1. hexagonal TiWN₂ in No. 194: DFT-PBEsol shear modulus of elasticity 160 GPa, elastic modulus 415 GPa
2. tetragonal MgIn₄N₅ in No. 82, (2 1 0)-oriented surface: r²SCAN+rVV10 WF 5.23 eV